Simulation summary

| Compound | Case | Method | Remark | Electronic reaction energy [eV] | Reaction free energy with each gas at 1 bar (200 °C) [eV] | Reaction free energy with each gas at 1 bar (300 °C) [eV] | Reaction free energy with each gas at 1 bar (400 °C) [eV] |
|---|---|---|---|---|---|---|---|
| molybdenum film growth reaction Mo(CH2CHCH2)4(g) + 12 H2O2(g) → Mo(s) + 12 CO2(g) + 22 H2(g) | - | RPBE//rev-vdW-DF2 | this method missed its lab check, putting depositions too far uphill | -33.18 | -49.33 | -51.83 | -54.36 |
| reaction RuCp2(g) + 15 H2(g) → Ru(s) + 10 CH4(g) | - | optB88-vdW//rev-vdW-DF2 | this method missed its lab check, putting depositions too far uphill | -11.98 | -6.86 | -6.27 | -5.63 |
| reaction Rh(Me-amd)(CO)2(g) + 2 NH3(g) → Rh(s) + 4 HCN(g) + 2 CO(g) + 11/2 H2(g) | Me-amd: N,N'-dimethylacetamidinate | rev-vdW-DF2 | this method missed its lab check, putting depositions too far uphill | 9.19 | 2.23 | 1.10 | -0.05 |
| reaction Ir(cod)Cp(g) + 35/2 H2(g) → Ir(s) + 13 CH4(g) | cod: 1,5-cyclooctadiene | rev-vdW-DF2 | this method missed its lab check, putting depositions too far uphill | -14.33 | -9.67 | -9.22 | -8.72 |
| overall reaction Ni(CH2CHCH2)2 (g) + Si2H6 (g) → NiSi2 (s) + 3C2H2 (g) + 5H2 (g) | - | optB88-vdW//rev-vdW-DF2 | this method missed its lab check, putting depositions too far uphill | 4.78 | 0.44 | -0.32 | -1.09 |
| the reaction PtCl2(CO)2(g) + 4 SiH3Cl(g) → PtSi(s) + 3 SiCl2(g) + 2 CO(g) + 6 H2(g) | - | rev-vdW-DF2 | this method missed its lab check, putting depositions too far uphill | 2.06 | -1.99 | -2.74 | -3.50 |